Simulation summary

| Compound | System | Functional | Remark | Polarisation switching barrier [meV per 4-atom cell] |
|---|---|---|---|---|
| an SnS-type monolayer of GeTe | uniform polarization reversal at fixed lattice | LDA | not checked against measurements | 5.90 |